Computed values

TASK run on BaPbTe2 (P4/mmm) finished: electron band mass = 0.19 m_0
HSE06+BSE run on Sr2MgH6 (No. 164), +1% uniaxial deformation along [11-20] finished: index of refraction at 589 nm (excitons included) = 2.358
DFT-r2SCAN run on Hf2Te (C2/m) finished: calculated band gap E_g = 0.00 eV
WC run on PdS5 (No. 12) (remark: doubtful: the gap is so narrow that the bands may be inverted) finished: hole effective mass (harmonic mean over directions) = 0.199 m_0
MACE-MPA-0 (machine-learned potential) run on Mg2Al2MnS6 (C2/m) finished: minimum optical phonon frequency ω_min at the Γ point (imaginary modes negative) = 89.91 cm-1
DFT-PBEsol run on HfTiNi (No. 62) finished: minimum optical phonon frequency ω_min at the Γ point (imaginary modes negative) = 84.70 cm-1
MVS run on SnCl2F (I4/mmm), at 6 GPa finished: calculated band gap E_g = 1.05 eV
DFT-HSE06 run on ordered In0.8Ga0.2P0.6As0.4 (No. 44) finished: formation enthalpy = -0.36 eV/atom
DFT-r2SCAN run on Y3GaSe2 (Immm) finished: formation enthalpy = -1.67 eV/atom
DFT-r2SCAN run on ReFe2Si3 (No. 65) (remark: doubtful) finished: cell volume per atom = 14.5 Å³/atom
DFT-HSE06 run on B5PAs3Sb (No. 160) finished: cell volume per atom = 14.0 Å³/atom
DFT-HSE06 run on Ca2Sb3AsP2 (P1) finished: calculated band gap E_g = 0.44 eV
DSH run on 3R-silver gallium oxide, -0.8% uniaxial deformation along [0001] finished: calculated band gap E_g = 2.56 eV [lab value: unstrained AgGaO2 (α, delafossite, R-3m): band gap = 2.38 eV]
MS2 run on ordered Hf0.5Zr0.5Sb0.5As0.5 (No. 164) (remark: doubtful: it includes the strain energy of another functional's geometry) finished: relative energy E_rel (reference: P-6m2 ordering) = 1.190 meV/atom
r2SCAN+rVV10 run on BTe (No. 42) (remark: doubtful) finished: electron band mass = 0.36 m_0
DFT-PBEsol run on Cd5Zn2Se3Te4 (No. 44), constrained to the Pb5Zn2Se3Te4 lattice finished: density of states N(E) averaged over approximately E_F ± 0.4 eV = 0.373 states/eV per atom